Calculated properties

## Ca2TaZrO6 (R3)
DFT (r2SCAN) results
N(E) within ~0.2 eV of EF: 0.286 states/eV per atom

## Ni5Ag2Sb (I4/mmm, tetragonal)
LAK results
N(E) within ~0.2 eV of EF: 0.738 states/eV per atom

## HfRhPb (Pnma, orthorhombic), fixed HfRhGe cell
PET-OMAD-S (machine-learned potential) results
bulk modulus: 286 GPa

## Au2CuSn (Fm-3m, cubic)
SevenNet-0 (machine-learned potential) results
C11: 73.74 GPa
C12: 99.49 GPa
C44: -21.90 GPa

## La4SiGeBr4 (P2/m, monoclinic), +1.2% shear deformation between [100] and [010]
rev-vdW-DF2 results
remark: doubtful
harmonic mean of the directional hole effective masses: 0.865 m₀

## MnGa4 (Im-3m), +3% shear strain between [110] and [001]
rVV10 results
remark: not the ground state
magnetization M: 0.1 μB per atom

## HfTi7O16 (P1, triclinic), +2% strain along the [001] axis, no transverse cell relaxation
hybrid DFT (HSE06) results
calculated Eg (direct): 3.941 eV

## Fe2P2O7 (P21/c, monoclinic)
HISS results
magnetization M: 0.7 μB per atom

## RuCoPt2Al6 (P3m1, trigonal)
SevenNet-0 (machine-learned potential) results
remark: without LO-TO splitting
maximum zone-center phonon frequency (no LO-TO splitting): 340 cm-1

## YSe (Fm-3m, cubic), fixed YS cell
DFT-PBEsol results
C44: 15.50 GPa
ν_VRH: 0.343

## SnCdTeSe (P4/mmm, tetragonal), under 3 GPa pressure
DFT (LDA) results
N(E) within ~0.2 eV of EF: 0.177 states/eV per atom
average band velocity magnitude at EF: 7.886 10⁵ m/s

## CrIr3 (Pm-3m)
DFT-PBEsol results
N(E) within ~0.2 eV of EF: 0.707 states/eV per atom
average band velocity magnitude at EF: 5.819 10⁵ m/s
degree of spin polarisation around EF: 39.30 %
maximum site-projected spin moment: 1.501 Bohr magnetons

## O3-NaScO2 (R-3m, rhombohedral)
DFT (r2SCAN) results
median photon energy hν for optical transitions: 8.741 eV

## MgY2HfO6 (R3, rhombohedral)
DFT-PBEsol results
formation energy: -3.5 eV/atom

## MgMnRu4Ga2 (P4/mmm, tetragonal), under 5 GPa pressure
DFT-PBEsol results
volumetric change: -2.242 %

## C5H10N2Te2 (C2/c, monoclinic), under 6 GPa pressure
r²SCAN+D3(BJ) results
cell parameter a: 9.770 Å
b-axis lattice constant: 8.977 Å
length of lattice vector c: 7.388 Å
density ρ: 3.623 g cm⁻³
mean nearest-neighbor separation: 1.237 Å
shortest Te nearest-neighbour distance: 2.198 Å